First-principles data

## tetragonal Nb2 W3 (I4/mmm), neutral tungsten vacancy (next to 4 Nb and 4 W), 25-atom cell
DFT-LDA results
density of states N(E) averaged over approximately E_F ± 0.4 eV: 0.686 states/eV per atom

## tetragonal B2 C1 La1 Rh2 (I4/mmm), lanthanum-site lutetium, 1 in 5
DFT (PBE) results
density of states N(E) averaged over approximately E_F ± 0.4 eV: 0.360 states/eV per atom

## KY2AgO4 (C2/m), (010) surface, 8.6 Å film
DFT (PBE) results
CBM depth below vacuum: 1.8 eV

## Cd4ZnS2Se3 (Imm2), (100) surface, 8.3 Å film
optB88-vdW results
CBM depth below vacuum: 4.3 eV

## rock-salt MgSe (Fm-3m), (001) surface, 10.9 Å film
PW91 results
CBM depth below vacuum: 3.2 eV

## rocksalt titanium mononitride (Fm-3m), (001) surface, 8.4 Å film
DFT (PBEsol) results
mean nearest-neighbor separation: 2.023 angstrom
z_max − z_min of the slab's atomic positions: 6.389 angstrom
shortest interatomic distance: 1.950 angstrom

## orthorhombic Ni3 Ru1 (Pmmn), (100) surface, 8.2 Å film
PET-OMat-S (machine-learned potential) results
surface energy: 2.0 J m-2

## Cs2FeCdC6N6 (Fm-3m), neutral N vacancy, 32-atom cell, from the pure elements
DFT (PBE) results
E_f: 4.7 eV

## IrSn2 (Fm-3m), (110) surface, 9.0 Å film
DFT (PBEsol) results
surface energy: 1.1 J m-2

## scheelite-type hafnium germanate
DFT-LDA results
calculated widest DOS gap near the Fermi level E_F: 3.941 eV
calculated HOMO-LUMO gap: 3.941 eV

## r-BN (R3m), sheet, 4 layers
DFT-LDA results
cleavage energy E_cl: 0.2 J m-2

## orthorhombic cobalt monoboride (Pnma), (001) surface, 5.8 Å film
DFT (PBEsol) results
mean nearest-neighbor separation: 1.886 angstrom
z_max − z_min of the slab's atomic positions: 4.574 angstrom
shortest interatomic distance: 1.725 angstrom

## orthorhombic C1 N2 Nb1 Ta2 (Amm2), (010) surface, 18.2 Å film
PET-OMAD-S (machine-learned potential) results
surface energy: 3.2 J m-2

## face-centered cubic rhodium metal
DFT (PBE) results
density of states N(E) averaged over approximately E_F ± 0.2 eV: 1.363 states/eV per atom
⟨v_F⟩: 5.872 10⁵ m/s

## cubic Au1 Ga1 Li2 (F-43m), (110) surface, 6.5 Å film
DFT-LDA results
remark: doubtful: it includes the strain energy of another functional's geometry
surface energy: 1.0 J m-2

## ZnGa2S4 (I-42m), (101) surface, 18.6 Å film
r2SCAN meta-GGA results
ionization energy: 6.6 eV